Calculated properties

Compound  Case  Theory  Remark  Result
gas-phase reaction Bi(OtBu)3 → Bi(OtBu)2 + OtBu  -  a collision-limit estimate on r2SCAN-D4//PBE0-D3(BJ)  not checked against measurements  upper limit of log10 k∞ (k∞ in s⁻¹) at 200 °C -8.2; upper limit of log10 k∞ (k∞ in s⁻¹) at 300 °C -3.1; upper limit of log10 k∞ (k∞ in s⁻¹) at 400 °C 0.4
gas-phase reaction WCl5(OH) → WCl4(OH) + Cl  -  a collision-limit estimate on ωB97M-V//PBE0-D3(BJ)  not checked against measurements  upper limit of log10 k∞ (k∞ in s⁻¹) at 200 °C -3.1; upper limit of log10 k∞ (k∞ in s⁻¹) at 300 °C 0.4; upper limit of log10 k∞ (k∞ in s⁻¹) at 400 °C 2.9
gas-phase reaction MoF → Mo + F  -  a collision-limit estimate on PBE0-D3(BJ)  not checked against measurements  upper limit of log10 k∞ (k∞ in s⁻¹) at 200 °C -35.2; upper limit of log10 k∞ (k∞ in s⁻¹) at 300 °C -26.5; upper limit of log10 k∞ (k∞ in s⁻¹) at 400 °C -20.3
gas-phase reaction TaEt4 → TaEt3 + Et  -  a collision-limit estimate on ωB97M(2)//PBE0-D3(BJ)  not checked against measurements; a ground state's spin is unsure  upper limit of log10 k∞ (k∞ in s⁻¹) at 200 °C -10.9; upper limit of log10 k∞ (k∞ in s⁻¹) at 300 °C -5.6; upper limit of log10 k∞ (k∞ in s⁻¹) at 400 °C -1.9
the gas-phase reaction P(NMe2)3 → P(NMe2)2 + NMe2  -  a collision-limit estimate on r2SCAN-D4//PBE0-D3(BJ)  not checked against measurements  upper limit of log10 k∞ (k∞ in s⁻¹) at 200 °C -7.4; upper limit of log10 k∞ (k∞ in s⁻¹) at 300 °C -2.5; upper limit of log10 k∞ (k∞ in s⁻¹) at 400 °C 0.9
gas-phase reaction Zr(SiCl3)Cl3 → ZrCl3 + SiCl3  -  a collision-limit estimate on ωB97M(2)//PBE0-D3(BJ)  not checked against measurements  upper limit of log10 k∞ (k∞ in s⁻¹) at 200 °C -7.0; upper limit of log10 k∞ (k∞ in s⁻¹) at 300 °C -2.4; upper limit of log10 k∞ (k∞ in s⁻¹) at 400 °C 0.9
gas-phase reaction [GaMe2(OH)]2 → 2 GaMe2(OH)  -  a collision-limit estimate on ωB97M-V//PBE0-D3(BJ)  not checked against measurements  upper limit of log10 k∞ (k∞ in s⁻¹) at 200 °C 0.9; upper limit of log10 k∞ (k∞ in s⁻¹) at 300 °C 4.3; upper limit of log10 k∞ (k∞ in s⁻¹) at 400 °C 6.6
the gas-phase reaction WCl5(NH2) → WCl5 + NH2  -  a collision-limit estimate on PBE0-D3(BJ)  not checked against measurements; spin-orbit coupling is treated only roughly  upper limit of log10 k∞ (k∞ in s⁻¹) at 200 °C -5.6; upper limit of log10 k∞ (k∞ in s⁻¹) at 300 °C -1.5; upper limit of log10 k∞ (k∞ in s⁻¹) at 400 °C 1.5
gas-phase reaction TaCl5 → TaCl4 + Cl  -  a collision-limit estimate on PBE0-D3(BJ)  not checked against measurements  upper limit of log10 k∞ (k∞ in s⁻¹) at 200 °C -21.3; upper limit of log10 k∞ (k∞ in s⁻¹) at 300 °C -14.5; upper limit of log10 k∞ (k∞ in s⁻¹) at 400 °C -9.8
the gas-phase reaction Pt(allyl)2 → Pt(allyl) + allyl  -  a collision-limit estimate on PBE0-D3(BJ)  not checked against measurements  upper limit of log10 k∞ (k∞ in s⁻¹) at 200 °C -21.7; upper limit of log10 k∞ (k∞ in s⁻¹) at 300 °C -14.3; upper limit of log10 k∞ (k∞ in s⁻¹) at 400 °C -9.0
the gas-phase reaction HfCl3(OSiH3) → HfCl3 + OSiH3  -  a collision-limit estimate on r2SCAN-D4//PBE0-D3(BJ)  not checked against measurements  upper limit of log10 k∞ (k∞ in s⁻¹) at 200 °C -43.4; upper limit of log10 k∞ (k∞ in s⁻¹) at 300 °C -32.6; upper limit of log10 k∞ (k∞ in s⁻¹) at 400 °C -25.0
the gas-phase reaction AsCl2(NEtMe) → AsCl2 + NEtMe  -  a collision-limit estimate on ωB97M-V//PBE0-D3(BJ)  not checked against measurements  upper limit of log10 k∞ (k∞ in s⁻¹) at 200 °C -7.4; upper limit of log10 k∞ (k∞ in s⁻¹) at 300 °C -2.7; upper limit of log10 k∞ (k∞ in s⁻¹) at 400 °C 0.6
gas-phase reaction Zr(hmds)(OMe)3 → Zr(OMe)3 + hmds  hmds: bis(trimethylsilyl)amido  a collision-limit estimate on CCSD(T)//PBE0-D3(BJ)  not checked against measurements  upper limit of log10 k∞ (k∞ in s⁻¹) at 200 °C -28.9; upper limit of log10 k∞ (k∞ in s⁻¹) at 300 °C -20.1; upper limit of log10 k∞ (k∞ in s⁻¹) at 400 °C -13.9
gas-phase reaction ZnCl(NSi2H6) → ZnCl + NSi2H6  NSi2H6: disilylamido  a collision-limit estimate on r2SCAN-D4//PBE0-D3(BJ)  not checked against measurements  upper limit of log10 k∞ (k∞ in s⁻¹) at 200 °C -20.2; upper limit of log10 k∞ (k∞ in s⁻¹) at 300 °C -13.4; upper limit of log10 k∞ (k∞ in s⁻¹) at 400 °C -8.6
the gas-phase reaction Zn(OtBu)2 → Zn(OtBu) + OtBu  -  a collision-limit estimate on PBE0-D3(BJ)  not checked against measurements  upper limit of log10 k∞ (k∞ in s⁻¹) at 200 °C -17.9; upper limit of log10 k∞ (k∞ in s⁻¹) at 300 °C -11.3; upper limit of log10 k∞ (k∞ in s⁻¹) at 400 °C -6.6
gas-phase reaction Si(NMe2)3(OPh) → Si(NMe2)3 + OPh  -  a collision-limit estimate on PBE0-D3(BJ)  not checked against measurements  upper limit of log10 k∞ (k∞ in s⁻¹) at 200 °C -25.3; upper limit of log10 k∞ (k∞ in s⁻¹) at 300 °C -17.2; upper limit of log10 k∞ (k∞ in s⁻¹) at 400 °C -11.5
gas-phase reaction SiCpCl3 → SiCl3 + Cp  -  a collision-limit estimate on CCSD(T)//PBE0-D3(BJ)  not checked against measurements  upper limit of log10 k∞ (k∞ in s⁻¹) at 200 °C -15.4; upper limit of log10 k∞ (k∞ in s⁻¹) at 300 °C -9.2; upper limit of log10 k∞ (k∞ in s⁻¹) at 400 °C -4.9
gas-phase reaction CoCl2(thf) → CoCl2 + THF  thf: tetrahydrofuran  a collision-limit estimate on ωB97M(2)//PBE0-D3(BJ)  not checked against measurements  upper limit of log10 k∞ (k∞ in s⁻¹) at 200 °C 7.1; upper limit of log10 k∞ (k∞ in s⁻¹) at 300 °C 8.8; upper limit of log10 k∞ (k∞ in s⁻¹) at 400 °C 10.1
gas-phase reaction SiH2(thf) → SiH2 + THF  thf: tetrahydrofuran  a collision-limit estimate on ωB97M(2)//PBE0-D3(BJ)  not checked against measurements  upper limit of log10 k∞ (k∞ in s⁻¹) at 200 °C 7.1; upper limit of log10 k∞ (k∞ in s⁻¹) at 300 °C 8.9; upper limit of log10 k∞ (k∞ in s⁻¹) at 400 °C 10.1
gas-phase reaction Ir(allyl)(C2H4)2 → Ir(allyl)(C2H4) + C2H4  -  a collision-limit estimate on CCSD(T)//PBE0-D3(BJ)  not checked against measurements  upper limit of log10 k∞ (k∞ in s⁻¹) at 200 °C 2.2; upper limit of log10 k∞ (k∞ in s⁻¹) at 300 °C 5.1; upper limit of log10 k∞ (k∞ in s⁻¹) at 400 °C 7.1
the gas-phase reaction P(tBu)Cl2 → PCl2 + tBu  -  a collision-limit estimate on r2SCAN-D4//PBE0-D3(BJ)  not checked against measurements  upper limit of log10 k∞ (k∞ in s⁻¹) at 200 °C -5.6; upper limit of log10 k∞ (k∞ in s⁻¹) at 300 °C -1.1; upper limit of log10 k∞ (k∞ in s⁻¹) at 400 °C 2.0
the gas-phase reaction [Ti(OMe)4]2 → 2 Ti(OMe)4  -  a collision-limit estimate on r2SCAN-D4//PBE0-D3(BJ)  not checked against measurements  upper limit of log10 k∞ (k∞ in s⁻¹) at 200 °C 10.3; upper limit of log10 k∞ (k∞ in s⁻¹) at 300 °C 11.9; upper limit of log10 k∞ (k∞ in s⁻¹) at 400 °C 13.0
gas-phase reaction [In(NMe2)3]2 → 2 In(NMe2)3  -  a collision-limit estimate on ωB97M(2)//PBE0-D3(BJ)  not checked against measurements  upper limit of log10 k∞ (k∞ in s⁻¹) at 200 °C -1.9; upper limit of log10 k∞ (k∞ in s⁻¹) at 300 °C 1.9; upper limit of log10 k∞ (k∞ in s⁻¹) at 400 °C 4.6
gas-phase reaction [BH2Br]2 → 2 BH2Br  -  a collision-limit estimate on ωB97M(2)//PBE0-D3(BJ)  not checked against measurements  upper limit of log10 k∞ (k∞ in s⁻¹) at 200 °C 8.2; upper limit of log10 k∞ (k∞ in s⁻¹) at 300 °C 10.0; upper limit of log10 k∞ (k∞ in s⁻¹) at 400 °C 11.2
gas-phase reaction BH2Br → BH2 + Br  -  a collision-limit estimate on CCSD(T)//PBE0-D3(BJ)  not checked against measurements  upper limit of log10 k∞ (k∞ in s⁻¹) at 200 °C -32.4; upper limit of log10 k∞ (k∞ in s⁻¹) at 300 °C -23.8; upper limit of log10 k∞ (k∞ in s⁻¹) at 400 °C -17.8
gas-phase reaction InCl2(OH) → InCl(OH) + Cl  -  a collision-limit estimate on CCSD(T)//PBE0-D3(BJ)  not checked against measurements  upper limit of log10 k∞ (k∞ in s⁻¹) at 200 °C -22.8; upper limit of log10 k∞ (k∞ in s⁻¹) at 300 °C -15.9; upper limit of log10 k∞ (k∞ in s⁻¹) at 400 °C -11.0
the gas-phase reaction Co(mmp)2 → Co(mmp) + mmp  mmp: 1-methoxy-2-methyl-2-propoxo  a collision-limit estimate on ωB97M-V//PBE0-D3(BJ)  not checked against measurements; a ground state's spin is unsure; spin-contaminated  upper limit of log10 k∞ (k∞ in s⁻¹) at 200 °C -28.6; upper limit of log10 k∞ (k∞ in s⁻¹) at 300 °C -20.0; upper limit of log10 k∞ (k∞ in s⁻¹) at 400 °C -13.8
gas-phase reaction AlEt3(PH3) → AlEt3 + PH3  -  a collision-limit estimate on ωB97M(2)//PBE0-D3(BJ)  not checked against measurements  upper limit of log10 k∞ (k∞ in s⁻¹) at 200 °C 12.4
gas-phase reaction SnF2(OH)2 → SnF(OH)2 + F  -  a collision-limit estimate on ωB97M-V//PBE0-D3(BJ)  not checked against measurements  upper limit of log10 k∞ (k∞ in s⁻¹) at 200 °C -33.6; upper limit of log10 k∞ (k∞ in s⁻¹) at 300 °C -24.7; upper limit of log10 k∞ (k∞ in s⁻¹) at 400 °C -18.5
the gas-phase reaction Zr(NMe2)4(NH3) → Zr(NMe2)4 + NH3  -  a collision-limit estimate on ωB97M-V//PBE0-D3(BJ)  not checked against measurements  upper limit of log10 k∞ (k∞ in s⁻¹) at 200 °C 12.6
the gas-phase reaction SnMe(OMe)3 → SnMe(OMe)2 + OMe  -  a collision-limit estimate on ωB97M(2)//PBE0-D3(BJ)  not checked against measurements  upper limit of log10 k∞ (k∞ in s⁻¹) at 200 °C -16.5; upper limit of log10 k∞ (k∞ in s⁻¹) at 300 °C -10.2; upper limit of log10 k∞ (k∞ in s⁻¹) at 400 °C -5.8
gas-phase reaction Li(MeCp) → Li + MeCp  -  a collision-limit estimate on r2SCAN-D4//PBE0-D3(BJ)  not checked against measurements  upper limit of log10 k∞ (k∞ in s⁻¹) at 200 °C -18.3; upper limit of log10 k∞ (k∞ in s⁻¹) at 300 °C -12.1; upper limit of log10 k∞ (k∞ in s⁻¹) at 400 °C -7.7